compound	space group	system	method	result
Nb2RhAl3	P63/mmc	neutral Rh-on-Al antisite, 36-atom cell	r2SCAN+SOC	density of states within about 0.4 eV of the Fermi level 0.619 states/eV per atom
Cr<sub>2</sub>Nb<sub>2</sub>C<sub>3</sub>Si	P3m1, #156	Mn<sub>Cr</sub> center (site 2 of 4), with 25% manganese	r²SCAN	density of states within about 0.4 eV of the Fermi level 0.418 states/eV per atom; spin polarisation near the Fermi level 21.77 %; net spin moment of the cell 9.367 μB; largest spin moment on one atom 2.935 μB
PdZn<sub>7</sub> intermetallic	Fm-3m, #225	-	AM05	density of states within about 0.4 eV of the Fermi level 0.247 states/eV per atom
platinum nickel antimonide (PtNi<sub>12</sub>Sb<sub>3</sub>)	P4/mmm, #123	Zn<sub>Ni</sub> center (site 5 of 5), with 4.17% zinc	PBEsol	density of states within about 0.4 eV of the Fermi level 1.115 states/eV per atom